Formula; Symmetry; Theory; Calculated density [g/cm^3]; Decomposition energy (negative if stable) [meV per atom]; Cohesive energy Ec [eV atom⁻¹]
monoclinic Na2AlRhO4; C2/m; r2SCAN+rVV10; 4.99; 5; 5.01